Simulation summary

formula & symmetry & system & theory & remark & result \\
\hline
Si2N2O & Cmc21 & +3.38% shear strain between [001] and [100] & r2SCAN0 & - & computed bandgap energy 7.6 eV \\
tetragonal Pb₂Hg₂ZnS₅ & I4̄m2 & - & PBE0 & - & computed smallest valence-to-conduction band gap at the same k-point 2.225 eV \\
rhombohedral Pb₄CdSe₅ & R3̄m & - & r²SCAN & without LO-TO splitting & ω_max(Γ) 155 cm⁻¹ \\
orthorhombic ordered Mg₀.₅Zn₀.₅Te & Pmc2₁ & biaxial ε∥ = +1.2%, (100) plane & OFR2 & - & average volume per atom 31 A^3/atom \\